Simulation summary

| crystal | symmetry | case | functional | remark | result |
|---|---|---|---|---|---|
| a-InGaZnO₄ (cooling rate 3 K/ps) | - | O atom (bonded to 3 In and 1 Ga; 3.59 Å from the defect) at interstitial H (charge +1; as a hydroxyl; nearest metals Zn at 2.4 Å, In at 2.7 Å, Zn at 2.9 Å, Ga at 3.0 Å and Zn at 3.0 Å) | DFT (r2SCAN) | such values missed their lab check; a learned potential made the glass; includes a lasting rearrangement of the glass | electric quadrupole coupling constant C_Q of the O-17 nucleus -2.05 MHz; η (EFG) 0.37 |
| YF₃ surface with (010) orientation | - | reaction Y* + F* + HI(g) → YI* + HF(g) at a top Y atom (originally bonded to 8 F), A = 1.66 nm² per surface cell | rev-vdW-DF2//r²SCAN+rVV10 | not checked against measurements | ΔE_rxn for the ligand-uptake step 0.26 eV |
| elementary step SiBrCl₃* → SiCl₃* + Br* on the Si-terminated (210) surface of TiSi (cell with b < c < a) | - | - | RPBE//rev-vdW-DF2 | not checked against measurements | reaction energy with each species adsorbed separately -1.25 eV |
| 5-layer stack of WS2 in AbA CaC BcB AbA BaB stacking | - | stacking sequence read from the bottom up, capital letters denote anions | HSE06-D3(BJ) on r²SCAN+rVV10 geometries | not checked against measurements | Δφ (electrostatic potential in vacuum, above minus below) 147.9 mV; out-of-plane polarization P_2D (positive upward) 1.310 pC/m |
| I⁺ fragment ion production via e⁻ + AsI₃ → AsI₂ + I⁺ + 2e⁻ in the gas phase | - | - | CCSD(T)//ωB97X-D3(BJ) | not checked against measurements | minimum energy thermochemically required for the reaction at 0 K 12.04 eV |
| displacement of H₂O from [Au(H₂O)₄]³⁺ by C₃H₄N₂ to form [Au(C₃H₄N₂)(H₂O)₃]³⁺ in aqueous solution | - | ligand, in any protonation state: pyrazole | DLPNO-CCSD(T)/CBS//B3LYP-D4 plus ωB97M-V/SMD solvation with no outer waters | the same calculation in ωB97M-V/SMD missed its lab check; the method's mean absolute error on like measurements is 9.5 log units | log K for binding at 25 °C 16.9 |
| a shorted capacitor of wurtzite Al0.67Sc0.33N (0001) between Mo(110) electrodes | - | 8 cation planes thick, ordered alloy with zigzag chains of the rarer cation, bcc Mo strained to fit the film, abrupt single-domain model, with 2/3 N added for each outermost cation at its top interface, polarized away from the top interface, planes counted from the interface that the polarization points away from | r²SCAN+rVV10 | not checked against measurements; an electrode reconstructed | local density of states at the Fermi energy in cation plane 7 0.010 per eV per cation; local density of states at the Fermi energy in cation plane 8 0.047 per eV per cation |
| monoclinic (P21/c) HfO2 with Y on 12.5% of the cation sites and compensating vacancies on 3.12% of the O sites, with the dopants filling adjacent cation planes in turn, normal to the polar phase's a axis | - | variable-cell relaxation to zero stress, Hf₂₈Y₄O₆₂ supercell | HSE06 on r²SCAN+rVV10 geometries | not checked against measurements | highest occupied state relative to that of the ferroelectric Pca2_1 phase (anion alignment) -0.05 eV; anion-aligned conduction band edge, with the polar Pca21 phase's conduction band edge as zero -0.36 eV |
| one Na atom on unsupported 1T-PtSe₂ monolayer with one missing Pt atom | - | at the top of the penetration barrier | r²SCAN+rVV10 | - | energy required to deform the sheet 1.38 eV |
| Ni/Si-terminated NiSi(111): SiCl₃OC(CH₃)(CHC(CH₃)(O))* -> acac* + SiCl₃* | - | acac: acetylacetonate | harmonic transition-state theory on RPBE//rev-vdW-DF2 | a lower, chelated state may have been missed; only an estimate, as no saddle converged | log10 of the forward rate constant in s⁻¹ at 200 °C -1.4; log10 of the forward rate constant in s⁻¹ at 300 °C 1.1; log10 of the forward rate constant in s⁻¹ at 400 °C 2.8 |
| C-type Sc₂O₃ | - | Sc-site Ti, 8a site, CN = 6 (O), d_avg = 2.12 Å | DD-RSH-CAM | - | closest titanium–oxygen distance, charge state +1 1.97 Å; off-center displacement of Ti (charge state +1) 0.01 Å; closest titanium–oxygen distance, charge state 0 2.08 Å; off-center displacement of Ti (charge state 0) 0.00 Å; closest titanium–oxygen distance, charge state -1 2.19 Å; off-center displacement of Ti (charge state -1) 0.00 Å |
| dissociation step *Ru(PF₂)₂ → *Ru(PF₂) + *PF₂ on the (0001) facet of Ru | - | - | r²SCAN+rVV10//rev-vdW-DF2 | the same calculation in rev-vdW-DF2 missed its lab check; the saddle has no imaginary mode on a rigid slab | intrinsic activation energy of the surface step, from the adsorbed reactant 0.26 eV |
| an extra Cu atom in amorphous La2O3 | - | charge +1, mean over cells' lowest sites | DFT (r2SCAN) | this method missed its lab check; a learned potential made the glass | nearest-neighbour distance from Cu 1.79 Å |
| Cu₅Sn₂Te₇ | C2 | r²SCAN geometry, b < c < a setting | hybrid DFT (HSE06) | without dispersion, so weakly bound layers or chains may lie too far apart | resistivity scaling figure of merit ρλ (constant-λ approximation, from orientation-averaged σ) 44.6 ×10⁻¹⁶ Ω m² |
| clean GaN(0001) surface with gallium adatoms in a (2×2) arrangement | - | neutral C atom on N's site, lateral cell area of 1.05 nm² | rev-vdW-DF2//r²SCAN+rVV10 | r2SCAN+rVV10 missed its lab check; the polar slab has an unscreened field | 6th-to-2nd-layer segregation energy, negative when segregation is favoured -0.63 eV; E(layer 4) − E(layer 6) -0.29 eV |
| [TaO(OH)₃(H₂O)₂] (solvent: water) | - | distorted octahedron, spin multiplicity 1 | B3LYP-D4/C-PCM with no outer waters | - | bond distance d(O–H) for the H with the most positive atomic charge 0.971 Å; E_ZPE 237.2 kJ mol⁻¹; coordination number of tantalum 6 |
| SrTiO₃ (perovskite, 4 f.u.) with Y-for-Ti substitution (×1) and interstitial H (×1) | - | relaxed to zero stress, lowest-energy configuration sampled, SG P1 | r²SCAN+rVV10 | not checked against measurements | effective coordination number (ECN) of titanium 5.3; largest titanium shift from the ideal position 0.25 Å; mean bond distance around Y 2.218 Å; minimum bond length around Y 2.187 Å; effective coordination number (ECN) of yttrium 6; largest yttrium shift from the ideal position 0.07 Å |
| unimolecular gas-phase decomposition of Mo(CO)(N₂) to Mo(CO) + N₂ | - | - | CCSD(T)//ωB97X-D3(BJ) | not checked against measurements; a ground state's spin is unsure | bond strength (BDE, 0 K) 0.71 eV |
| gas-phase bond fission of TiH₃(SH) yielding TiH₂(SH) + H | - | - | CCSD(T)//ωB97X-D3(BJ) | not checked against measurements | bond strength (BDE, 0 K) 2.41 eV |
| face-centered cubic Rh | - | single-crystalline, (110) top surface, I ∥ [11̄0], specularity parameter p = 0 at all surfaces | r²SCAN + a Boltzmann size-effect model | not checked against measurements | line resistivity at 295 K (5 nm CD, aspect ratio 1) 9.97 μΩ·cm; line resistivity at 295 K (10 nm CD, aspect ratio 1) 7.27 μΩ·cm; line resistivity at 295 K (20 nm CD, aspect ratio 1) 5.87 μΩ·cm |
| C in place of one Co atom in the top plane of the ferromagnetic Co(0001) surface | - | relaxed C position: off-site | rev-vdW-DF2 | - | height h of C above the top atoms of the bare surface -0.62 Å; distance of C from the ideal lattice position 1.27 Å; distance from the carbon atom to its nearest cobalt neighbor 1.84 Å; C Bader charge -0.75 e; change in the slab's magnetic moment -3.5 μB; maximum atomic displacement d_max in the host 0.12 Å |
| electron ionization of gaseous Mo(C₂H₄)(CO)₃ with neutral loss of Mo(CO)₃ to leave C₂H₄⁺ and 2 free electrons | - | - | ωB97M-V//ωB97X-D3(BJ) | not checked against measurements | minimum energy thermochemically required for the reaction at 0 K 11.48 eV |
| single Pd atom on freestanding 1H-MoTe₂ monolayer with an Te divacancy formed by removing the top and bottom Te atoms of one column | - | - | r²SCAN+rVV10 | this method missed its lab check | maximum binding energy over all sites, relative to the free atom (positive = bound) 4.27 eV; transition-state energy for penetration relative to the free atom -3.16 eV; energy at the most stable site relative to bulk Pd 0.17 eV; energy of the penetration transition state referenced to bulk Pd 1.28 eV; most favourable site energy, adatom on the perfect sheet taken as zero -1.39 eV; energy at the through-sheet saddle point with respect to an adatom on the defect-free sheet -0.28 eV |
| 4L MoSe₂ (AbA BaB AcA CaC) | - | stacking sequence read from the bottom up, capital letters denote anions | rev-vdW-DF2 with spin-orbit coupling | not checked against measurements | ΔV (electrostatic potential averaged over atomic sites, layer 2 − layer 1, counted from the bottom) 9.0 mV; ΔV (electrostatic potential averaged over atomic sites, layer 3 − layer 2, counted from the bottom) -52.3 mV; ΔV (electrostatic potential averaged over atomic sites, layer 4 − layer 3, counted from the bottom) -11.4 mV |